Computed values

r2SCAN meta-GGA gives Sr2Au3Al4Sn intermetallic in P-4m2 a shortest Au–Al bond length of 2.52 Å, a shortest Al–Sn bond length of 2.75 Å and a shortest Sr–Al bond length of 3.39 Å. r2SCAN+U predicts that CuFeV4O12 in C2 has a VB1–VB2 splitting in the spin channel of the VBM of 0.00 eV. r2SCAN meta-GGA gives La2Pd3AuAl4 intermetallic in P-4m2 a density of states at the Fermi level of 0.70 per eV per atom. r2SCAN meta-GGA gives the 119Sn Mössbauer parameters of Ca2Pt4SnSb3 (calcium platinum tin antimonide) in P-4m2 a Sn Mössbauer shift δ (w.r.t. CaSnO3 or SnO2) of 1.83 mm/s, a Sn quadrupole splitting of 0.94 mm/s, a Vzz(Sn) of -11.3 ×10²¹ V/m² and a ηQ(Sn) of 0.00. r2SCAN+rVV10 predicts that C13H10N4S in C2/c has an average C Bader charge of 0.08 e, an average H Bader charge of 0.09 e, an average N Bader charge of -0.45 e and an average S Bader charge of -0.12 e. HSE06 hybrid DFT predicts that Y2Rh2Sn3 intermetallic in C2/m has a computed energy band gap of 0.00 eV. r2SCAN meta-GGA gives ordered Hf0.5Zr0.5O2 in P21 a magnitude of CQ(Zr) of 17.4 MHz and a highest zero-field quadrupole resonance frequency of the Zr nuclei of 4.65 MHz. r2SCAN meta-GGA predicts that TiMo3B4 (titanium molybdenum boride) in Amm2 has a resistivity × MFP, worst axis of 10.2 ×10⁻¹⁶ Ω m².